Calculated properties

Crystal  Symmetry  System  Method  Remark  Result
W5AlN6  P3m1  -  rev-vdW-DF2  -  density of electronic states g(E) within roughly 0.4 eV on either side of the Fermi level 0.562 states/eV per atom
Ba3SrTa2O9  P-3m1  -  HSE06  -  enthalpy of formation -3.12 eV atom⁻¹
Sn3Si  Imm2  at 1 GPa  r²SCAN  -  lattice parameter a 4.405 angstrom; b-axis length 14.49 angstrom; unit cell dimension c 7.633 angstrom; mass density 5.239 g/cm³; mean nearest-neighbour distance 2.616 angstrom; minimum distance from Sn to its nearest neighbors 2.627 angstrom
Sr4TiCoO8  Cmmm  at 12 GPa  r²SCAN  doubtful: the run may have ended in a false, metastable or unconverged electronic or spin state  density of electronic states g(E) within roughly 0.4 eV on either side of the Fermi level 0.294 states/eV per atom; spin polarization ratio near the Fermi energy -64.91 %; largest single-site spin moment (m_max) 0.782 μB
Sc3Ru2Zn4  C2/m  -  PBEsol  -  enthalpy of formation -0.33 eV atom⁻¹
Au6In  R-3  -  PET-OMat-S (machine-learned potential)  -  lowest q = 0 optical phonon frequency ν_opt (minus sign if imaginary) 20.45 cm⁻¹
NaGaW2O8  P-3m1  -  r²SCAN+rVV10  -  onset of the high-absorption region (α ≥ 10/μm) 5.299 eV; spectral reflectance at 589 nm 10.08 %; index of refraction n for 589 nm light 1.930; imaginary refractive index (589 nm) 0.000; index of refraction n for 193 nm light 2.004; imaginary refractive index (193 nm) 0.984
Ru3Co2Rh3  Pmm2  -  PBEsol  -  volume per atom 12.7 Å³ per atom